## rhombohedral AlIn2Y2N5 in R-3m, No. 166
GGA-PBEsol results
static εr: 37.2

## In2Al3P5 in R3m
GGA-PBEsol results
static εr: 11.7

## monoclinic BiGaSr2O6 in C2/m, No. 12, keeping the Sr2AuBiO6 lattice
r2SCAN meta-GGA results
remark: doubtful
static εr: 16.1

## orthorhombic ScMgNO in Pmma, No. 51
GGA-PBEsol results
static εr: 15.1

## monoclinic CaSbO2Cl in P21/m, No. 11, biaxially strained by +2% in the (001) plane
r2SCAN meta-GGA results
static εr: 15.9

## monoclinic ordered Ga0.5Al0.5BP2 in Cm, No. 8
GGA-PBEsol results
remark: doubtful
static εr: 11.6

## orthorhombic Be2CdS2Se in Imm2, No. 44, +1.6% [100] uniaxial strain
r2SCAN meta-GGA results
static εr: 8.9

## orthorhombic AgLaSrSe3 in Cmcm, No. 63
r2SCAN meta-GGA results
static εr: 15.8

## triclinic ordered BeZn1.5Cd0.5Te3 in P1, No. 1
r2SCAN meta-GGA results
static εr: 10.0

## rhombohedral TaLaSrBaO6 in R3, No. 146
r2SCAN meta-GGA results
static εr: 33.0

## trigonal Sr2RaSe3 in P-3m1, No. 164
r2SCAN meta-GGA results
static εr: 11.2

## monoclinic BiLaNa2TeS3 in Pm, No. 6, +0.5% [001] uniaxial strain
r2SCAN meta-GGA results
static εr: 26.6

## tetragonal CaKCsH4 in I4mm, No. 107
GGA-PBEsol results
static εr: 14.4

## rhombohedral BiAlO3 in R3c, +2.25% shear strain between [1-100] and [11-20]
GGA-PBEsol results
static εr: 53.9
experiment: unstrained BiAlO3 (rhombohedral, R3c): static permittivity = 94.2 (ceramic, 298 K)

## hexagonal LuCaNaH6 in P-6, No. 174
r2SCAN meta-GGA results
static εr: 11.9

## Lu2Hf2O5Se2 in I4/mmm
r2SCAN meta-GGA results
static εr: 17.0

## trigonal Pt3Ti2ZrSi3 in P3m1, No. 156, biaxially strained by -2% in the (0001) plane
GGA-PBEsol results
static εr: 22.0

## rhombohedral CaSb2TiO6 in R3, No. 146
r2SCAN meta-GGA results
static εr: 13.3

## monoclinic ZnHgMgTe3 in Cm, No. 8
GGA-PBEsol results
remark: doubtful
static εr: 13.0

## triclinic AlGa4As4N in P1, No. 1
r2SCAN meta-GGA results
remark: doubtful
static εr: 13.7

## alpha-quartz GeO2 in P3121, +1.6% uniaxial strain along [1-100], other dimensions held
GGA-PBEsol results
static εr: 6.4
experiment: unstrained GeO2 (phase not stated): static permittivity = 7.44 (in the basal plane, 298 K, infrared)

## orthorhombic HgSr2F6 in Immm, No. 71
GGA-PBEsol results
static εr: 9.0

## rhombohedral AlRbC2O6 in R-3, No. 148
r2SCAN meta-GGA results
static εr: 5.8

## tetragonal Sc2CuLiSe4 in I-42m, No. 121, applied [100]–[001] shear of +3.6%
r2SCAN meta-GGA results
static εr: 9.0